With EAM (force field), we obtain for C14 Laves phase TiFe₂ (biaxially strained by +1% in the (11-20) plane) an E_strain of 2.637 meV/atom and an average in-plane normal stress (+ tensile, − compressive) of 3.114 GPa. Calculations on LaPbAlTiO₆ (space group P4₂/mmc) ((001)-plane biaxial strain: -3%, cell clamped out of plane) with mBJ (remark: doubtful) yield a mh* (harmonic average over directions) of 0.813 m0.